Calculated properties

At the r²SCAN ΔSCF level, a vacancy of P next to interstitial H in zinc-blende InP (space group F-43m) (charge 0, atom: P with 4 In at 2.57 to 2.60 Å, 4.0 Å from the defect) (remark: such values missed their lab check, which had only other elements; one k-point can split like atoms by about 0.3 eV) shows a core-level P 2p binding-energy shift (relative to the perfect crystal) of 0.12 eV, an initial-state part of the P 2p shift (relative to the perfect crystal) of 0.18 eV and a final-state (screening) part of the P 2p shift (relative to the perfect crystal) of -0.06 eV.

At the HSE06 ΔSCF on r²SCAN geometries level, O on P's site in zinc-blende GaP (space group F-43m) (charge -1, atom: P with 4 Ga at 2.35 to 2.76 Å, 3.3 Å from the defect) (remark: such values missed their lab check, which had only other elements) shows a core-level P 2p binding-energy shift (relative to the perfect crystal) of -0.64 eV.

According to PBEsol ΔSCF on r²SCAN geometries, a P–vacancy defect pair (P_C–V_C) in 4H-SiC (4H polytype, charge -1, on the C site with 4 Si at 1.88 to 1.90 Å, atom: P with 4 Si at 2.15 to 2.28 Å, part of the defect) (remark: such values missed their lab check, which had only other elements) has a core-level P 2p binding-energy shift (relative to P on Si's site at charge +1) of -3.99 eV.

At the PBEsol ΔSCF on r²SCAN geometries level, a P–vacancy defect pair (P_N–V_N) in Ga1 N1 (charge +3, atom: P with 4 Ga at 2.17 to 2.25 Å, part of the defect) (remark: such values missed their lab check, which had only other elements) shows a core-level P 2p binding-energy shift (relative to P on Ga's site at charge +2) of -4.29 eV.